First-principles data

Formula  Symmetry  System  Theory  Result
TaOsAgO6  No. 149  (0001) biaxial strain, ε = +2%  r2SCAN+rVV10  mean density of states in a window of roughly ±0.2 eV centred on EF 0.241 states/eV per atom; spin polarization near the Fermi level 99.59 %; largest local magnetic moment (spin contribution) 1.608 μ_B
Ti3NbCu2  No. 123  -  r2SCAN meta-GGA  mean density of states in a window of roughly ±0.2 eV centred on EF 1.415 states/eV per atom
FeCoSi  No. 156  +2% biaxial strain parallel to (11-20), zero out-of-plane strain  MGGAC  mean density of states in a window of roughly ±0.2 eV centred on EF 0.319 states/eV per atom; spin polarization near the Fermi level 42.12 %; largest local magnetic moment (spin contribution) 2.945 μ_B
Ta3VRh2  No. 42  -  HSE06 hybrid DFT  mean density of states in a window of roughly ±0.2 eV centred on EF 0.530 states/eV per atom
RhPd2Pt2  C2/m  -  DFT (PBEsol)  mean density of states in a window of roughly ±0.2 eV centred on EF 1.849 states/eV per atom
Ni2AgCuIn2  No. 187  -  r2SCAN+rVV10  mean density of states in a window of roughly ±0.2 eV centred on EF 0.463 states/eV per atom
CeGa  No. 166  -  PBEsol+D3(BJ)  mean density of states in a window of roughly ±0.2 eV centred on EF 1.196 states/eV per atom; average band velocity magnitude at EF 3.937 10⁵ m/s; energy relative to the Cmcm phase 60.35 meV atom⁻¹
HfZr3N4  C2/m  -0.75% uniaxial strain along [100]  DFT (PBEsol)  mean density of states in a window of roughly ±0.2 eV centred on EF 0.311 states/eV per atom; elastic strain energy 0.756 meV atom⁻¹; uniaxial stress σ (positive in tension) -2.549 GPa
La2Rh3Cd  R-3m  on the lattice of La2Rh3Zn  r2SCAN+D3(BJ)-ATM  mean density of states in a window of roughly ±0.2 eV centred on EF 0.466 states/eV per atom
Ni3Ag2Cu2  No. 107  -  r2SCAN meta-GGA  mean density of states in a window of roughly ±0.2 eV centred on EF 0.736 states/eV per atom; spin polarization near the Fermi level -52.26 %; largest local magnetic moment (spin contribution) 0.705 μ_B
La2Ni4InSi3  No. 115  -  r2SCAN meta-GGA  mean density of states in a window of roughly ±0.2 eV centred on EF 0.655 states/eV per atom
SnTiSe3Te  No. 8  -  HSE06 hybrid DFT  mean density of states in a window of roughly ±0.2 eV centred on EF 0.118 states/eV per atom